InGa₇N₈ in Cm; r2SCAN (remark: signs depend on the cell's orientation); ionic contribution to the Pockels coefficient r11 1.11 pm/V; ionic contribution to the Pockels coefficient r21 -0.69 pm/V; ionic contribution to the Pockels coefficient r31 -0.70 pm/V; ionic contribution to the Pockels coefficient r62 -0.40 pm/V; ionic contribution to the Pockels coefficient r53 -0.41 pm/V; ionic contribution to the Pockels coefficient r42 -0.09 pm/V
monoclinic Ga2S3 in Cc; r2SCAN (remark: signs depend on the cell's orientation); ionic contribution to the Pockels coefficient r33 -1.59 pm/V; ionic contribution to the Pockels coefficient r23 1.38 pm/V; ionic contribution to the Pockels coefficient r21 -0.39 pm/V; ionic contribution to the Pockels coefficient r62 -0.40 pm/V; ionic contribution to the Pockels coefficient r11 0.16 pm/V; ionic contribution to the Pockels coefficient r42 0.63 pm/V
Li₇TaO₆ in R3; r2SCAN (remark: signs depend on the cell's orientation); ionic contribution to the Pockels coefficient r22 0.43 pm/V; ionic contribution to the Pockels coefficient r33 0.51 pm/V; ionic contribution to the Pockels coefficient r51 0.33 pm/V; ionic contribution to the Pockels coefficient r11 0.16 pm/V; ionic contribution to the Pockels coefficient r41 -0.18 pm/V; ionic contribution to the Pockels coefficient r13 -0.09 pm/V
AgAlSiTe₄ in I-4; r²SCAN and r²SCAN+rVV10 (remark: signs depend on the cell's orientation); ionic contribution to the Pockels coefficient r41 -0.90 pm/V; ionic contribution to the Pockels coefficient r63 -0.32 pm/V; ionic contribution to the Pockels coefficient r51 0.59 pm/V; ionic contribution to the Pockels coefficient r13 0.17 pm/V